DFT results

Formula, Space group, Case, Theory, Average DOS within approximately ±0.2 eV of the Fermi level [states/eV per atom]
Pt3TeS3Se2, P3m1, "(0001) biaxial strain, ε_∥ = -3%, ε_⊥ = 0", LDA, 0.225